Computed values

Crystal & Case & Method & Remark & Result \\
\hline
SiO₂(101) (α-cristobalite, 4.9 single silanols/nm²) & reaction O-AlEt2* + H2O2 → O-AlEt(OOH)* + C2H6 (co-reactant's ligand exchange; following O-H* + AlEt3 → O-AlEt2* + C2H6; the grafted Al is bonded to one O and one OH of the surface), computational cell spanning 1.63 nm^2 & transition-state theory on r2SCAN+rVV10 & this method missed its lab check on barriers & log10 of the barrier-crossing rate in s⁻¹ per vacant site from the gas phase at 200 °C and 1 Torr 4.0; log10 of the barrier-crossing rate in s⁻¹ per vacant site from the gas phase at 300 °C and 1 Torr 3.4; log10 of the barrier-crossing rate in s⁻¹ per vacant site from the gas phase at 400 °C and 1 Torr 3.0; log10 k for the surface reaction of the adsorbed reactant (k in s⁻¹, 100 °C) 5.4; log10 k for the surface reaction of the adsorbed reactant (k in s⁻¹, 200 °C) 6.9; log10 k for the surface reaction of the adsorbed reactant (k in s⁻¹, 300 °C) 7.9 \\
Si(111) with every top Si atom bearing a single H & etch step (*Si)SiBr3 + Br(g) → *Si• + SiBr4(g) (Br• breaking the last Si-Si back bond; once the site has reacted with 2 HBr), in-plane supercell area: 1.15 nm2 & transition-state theory on r2SCAN+rVV10 & this method missed its lab check on barriers; semilocal DFT tends to lower or remove radicals' barriers; the path was followed in a higher electronic state; without the halogen atom's spin-orbit coupling & log10 r (r in s⁻¹ per free site) from the gas phase at 1 Torr, 25 °C 0.2; log10 r (r in s⁻¹ per free site) from the gas phase at 1 Torr, 250 °C 1.9; log10 r (r in s⁻¹ per free site) from the gas phase at 1 Torr, 600 °C 2.9 \\
otherwise H-covered Ge(001)-2×1 & reaction GeH3Cl(g) → GeH3* + Cl* (dissociative adsorption) at the two atoms of one dimer (bare Ge and bare Ge), 2.56 nm² cell & transition-state theory on RPBE//r2SCAN+rVV10 & r2SCAN+rVV10 missed its lab check on barriers & log10 r (r in s⁻¹ per free site), from the gas phase at 1 Torr and 300 °C -2.4; log10 r (r in s⁻¹ per free site), from the gas phase at 1 Torr and 400 °C -1.8; log10 r (r in s⁻¹ per free site), from the gas phase at 1 Torr and 500 °C -1.3 \\